First-principles data

PBEsol run on bismuth disulfide (BiS2) (C2/m, monoclinic) (remark: doubtful: it includes the strain energy of another functional's geometry) finished: formation enthalpy = -0.31 eV per atom
MACE-MPA-0 (machine-learned potential) run on Ge1 O8 Si1 Sn2 (C2/m, monoclinic) finished: formation enthalpy = -1.97 eV per atom
PBEsol run on gallium aluminum arsenide (Ga2AlAs3) (Imm2, orthorhombic) finished: formation enthalpy = -0.35 eV per atom
SevenNet-0 (machine-learned potential) run on cadmium zinc oxide (CdZnO2) (Pmc2_1, orthorhombic) finished: formation enthalpy = -1.24 eV per atom